According to r2SCAN+rVV10, the thallium rhenium technetium sulfide Tl₂ReTcS₄ in P1 has a mass per unit volume of 7.27 g cm⁻³, a decomposition energy ΔE_d (compound minus competing phases) of 9 meV/atom and a cohesive energy of 4.56 eV/atom.